Calculated properties

| compound | case | method | remark | result |
|---|---|---|---|---|
| low-density non-crystalline InGaZnO4 (mass density 5.24 g/cm³) | O atom (bonded to 2 In and 1 Ga; 3.11 Å from the defect) at an O vacancy (charge +2; the missing O was bonded to 1 In, 1 Ga and 2 Zn; nearest metals In at 2.3 Å, Zn at 2.4 Å, Zn at 2.5 Å, Ga at 2.8 Å and Zn at 3.4 Å) | r²SCAN | not checked against measurements; a learned potential made the glass; without the cell's charged background, about 0.2 eV higher per unit of positive charge; with the core hole its sign may differ | initial-state O 1s binding energy relative to the average for oxygen in the defect-free film 0.64 eV; O 1s BE shift (initial state only, same atom, defective minus pristine) 0.11 eV |
| bare monoclinic ZrO2(-111) | surface Zr atom (bonded to 6 O, and to O of the adsorbate; 1.2 Å below the adsorbate-free surface's top heavy atom) beside reacted H2O (split into OH (on Zr) and H (on O)), coverage 0.75 per nm² | PBEsol ΔSCF on r²SCAN+rVV10 geometries | its lab check passed, but had no case like this; other products may be lower; less sure for a transition metal in a compound | Zr 3d5/2 relative binding energy (substrate line set to zero) -0.16 eV |
| monoclinic HfO2 | H–H complex (H_i–H_i), net spin 1 μB at charge +1 and 0 μB at charge 0, in a metastable form at charge +1 | HISS | one charge is never the lowest (negative U); one vibration describes it poorly; the host also self-traps holes; such barriers missed their lab check, and real ones can be far lower | Eb,p (classical, CC diagram, q = 0 before capture) 0.05 eV |
| an isolated pair of neutral S and Ba atoms | lowest electronic state found, relative to the separate atoms | scalar-relativistic r²SCAN | not checked against measurements | potential energy of interaction with the atoms 1.2 Å apart 77.65 eV; potential energy of interaction with the atoms 1.3 Å apart 51.52 eV; potential energy of interaction with the atoms 1.4 Å apart 33.89 eV; potential energy of interaction with the atoms 1.5 Å apart 21.65 eV; potential energy of interaction with the atoms 1.6 Å apart 13.32 eV; potential energy of interaction with the atoms 1.8 Å apart 3.281 eV |